compound; case; method; remark; thermodynamic transition level ε(+4/+3) relative to the valence band maximum of amorphous In₃GaZn₂O₈ [eV]; thermodynamic transition level ε(+3/0) relative to the valence band maximum of amorphous In₃GaZn₂O₈ [eV]
N on O's site with added H near the interface of amorphous HfO2 on amorphous In3GaZn2O8; 6.4 Å into the amorphous In3GaZn2O8 from interface 1; DFT-HSE06; "one site in one model; the glass itself may hold the carrier; the passivant doesn't stay bonded at the defect; includes a wider rearrangement of the stack; this method missed its lab check"; 1.45; 1.60